DFT results

| formula | symmetry | functional | result | expt. |
|---|---|---|---|---|
| NiCsClF2 | Ama2, No. 40 | r2SCAN+U+rVV10 | calculated density 4.18 g/cm³; E_compound − E_competing phases 58 meV atom⁻¹ | - |
| Lu2ScAu2 | P-3m1 | r2SCAN | calculated density 10.99 g/cm³; cohesive energy per atom 4.57 eV per atom; density of states at the Fermi level 0.848 per eV per atom | - |
| PbTh | P213, No. 198 | PBE | calculated density 11.55 g/cm³; E_compound − E_competing phases 176 meV atom⁻¹; cohesive energy per atom 4.78 eV per atom; density of states at the Fermi level 1.07 per eV per atom | PbTh (tetragonal, related to α-ThSi2, I41/amd): density 12.51 g/cm³ (X-ray density, X-ray powder diffraction) |
| TiLa3P5 | P63/mcm, No. 193 | r2SCAN | calculated density 5.31 g/cm³; E_compound − E_competing phases 89 meV atom⁻¹; cohesive energy per atom 5.15 eV per atom; density of states at the Fermi level 0.24 per eV per atom | - |
| wurtzite cuprous bromide | - | r2SCAN+rVV10 | calculated density 5.37 g/cm³; cohesive energy per atom 3.11 eV per atom | CuBr (F-43m): density 5.1 g/cm³, cohesive energy 134.8 kcal/mol (298 K) |
| MoLa2O6 | C2/c, No. 15 | r2SCAN | calculated density 6.40 g/cm³; E_compound − E_competing phases 214 meV atom⁻¹; cohesive energy per atom 6.36 eV per atom | - |
| potassium tetrachloroferrate(III) (KFeCl4) | F-43m, No. 216 | r2SCAN+rVV10 | calculated density 0.89 g/cm³; E_compound − E_competing phases 165 meV atom⁻¹; cohesive energy per atom 3.28 eV per atom | - |
| BiKRbAs | P212121, No. 19 | r2SCAN+rVV10 | calculated density 4.57 g/cm³; E_compound − E_competing phases 17 meV atom⁻¹; cohesive energy per atom 2.36 eV per atom | - |
| InMn3C | R-3m, No. 166 | PBE | calculated density 7.95 g/cm³; E_compound − E_competing phases 97 meV atom⁻¹; cohesive energy per atom 4.34 eV per atom; density of states at the Fermi level 0.80 per eV per atom | - |
| AlCuK2P2 | Ibam, No. 72 | r2SCAN | calculated density 2.94 g/cm³; cohesive energy per atom 3.23 eV per atom | - |
| NdAlTeO6 | P-31c | r2SCAN+rVV10 | calculated density 5.83 g/cm³; E_compound − E_competing phases -8 meV atom⁻¹ | - |
| V4CrO4F2 | P2/m, No. 10 | r2SCAN+U | calculated density 4.74 g/cm³; E_compound − E_competing phases 88 meV atom⁻¹ | - |
| NiTlCl3 | R-3m, No. 166 | r2SCAN+rVV10 | calculated density 5.41 g/cm³; E_compound − E_competing phases 6 meV atom⁻¹; cohesive energy per atom 3.41 eV per atom | - |
| CsRb4Br5 | C2/m | r2SCAN+rVV10 | calculated density 3.17 g/cm³; E_compound − E_competing phases 63 meV atom⁻¹; cohesive energy per atom 3.09 eV per atom | - |
| K6AsI3 | P-31c, No. 163 | PBE | calculated density 2.04 g/cm³; cohesive energy per atom 2.17 eV per atom | - |
| CdCrO3 | Pnma | r2SCAN+U | calculated density 6.80 g/cm³ | - |
| OsInGa2 | P-421m | r2SCAN | calculated density 9.49 g/cm³; E_compound − E_competing phases -2 meV atom⁻¹; cohesive energy per atom 4.27 eV per atom | - |
| Be3Cr2B | P63/mmc, No. 194 | r2SCAN | calculated density 4.76 g/cm³; E_compound − E_competing phases 71 meV atom⁻¹; cohesive energy per atom 4.31 eV per atom; density of states at the Fermi level 0.42 per eV per atom | - |
| SrHg2Ge2 | I4/mmm | r2SCAN | calculated density 8.56 g/cm³; cohesive energy per atom 2.38 eV per atom; density of states at the Fermi level 0.169 per eV per atom | - |
| CuTa2S4 | Pmc21 | r2SCAN+rVV10 | calculated density 7.34 g/cm³; E_compound − E_competing phases -6 meV atom⁻¹; cohesive energy per atom 5.83 eV per atom; density of states at the Fermi level 0.29 per eV per atom | - |
| TaGaF6 | P-1, No. 2 | r2SCAN | calculated density 5.80 g/cm³; E_compound − E_competing phases 284 meV atom⁻¹; cohesive energy per atom 4.81 eV per atom | - |
| V2F9 | P1, No. 1 | r2SCAN+U | calculated density 3.20 g/cm³; E_compound − E_competing phases 29 meV atom⁻¹ | - |
| 3C-barium ruthenate | - | r2SCAN | calculated density 7.35 g/cm³; E_compound − E_competing phases 26 meV atom⁻¹; cohesive energy per atom 5.39 eV per atom; density of states at the Fermi level 0.25 per eV per atom | - |
| BiLuO3 | Pnma, No. 62 | r2SCAN+rVV10 | calculated density 10.65 g/cm³; E_compound − E_competing phases 74 meV atom⁻¹; cohesive energy per atom 5.69 eV per atom | - |
| Ni6MgLiC2 | Fm-3m, No. 225 | PBE | calculated density 6.22 g/cm³; E_compound − E_competing phases -16 meV atom⁻¹; cohesive energy per atom 4.83 eV per atom; density of states at the Fermi level 0.73 per eV per atom | - |
| Be3Cs2S4 | C222, No. 21 | PBE | calculated density 3.56 g/cm³; E_compound − E_competing phases 33 meV atom⁻¹; cohesive energy per atom 3.83 eV per atom | - |
| Li5SiN3 | Imm2, No. 44 | r2SCAN | calculated density 2.30 g/cm³; E_compound − E_competing phases 35 meV atom⁻¹; cohesive energy per atom 3.85 eV per atom | Li5SiN3 (cubic, Ia-3): density 2.21 g/cm³ (X-ray) |
| GaFeLu | Ama2, No. 40 | r2SCAN | calculated density 9.80 g/cm³; E_compound − E_competing phases 107 meV atom⁻¹; cohesive energy per atom 4.30 eV per atom; density of states at the Fermi level 0.67 per eV per atom | - |
| Fe4ScP2 | P42/mnm, No. 136 | PBE | calculated density 6.44 g/cm³; cohesive energy per atom 5.11 eV per atom; density of states at the Fermi level 0.80 per eV per atom | - |
| VF4 | P21/c | r2SCAN+U | calculated density 3.30 g/cm³; E_compound − E_competing phases -38 meV atom⁻¹ | density 3.15 g/cm³ (293 K, pyknometry) |
| PdRaF4 | Cmc21, No. 36 | r2SCAN | calculated density 6.67 g/cm³; E_compound − E_competing phases -11 meV atom⁻¹; cohesive energy per atom 4.28 eV per atom | - |
| Mn4MgCuGe2O12 | P1, No. 1 | r2SCAN | calculated density 5.41 g/cm³; E_compound − E_competing phases 49 meV atom⁻¹; density of states at the Fermi level 0.28 per eV per atom | - |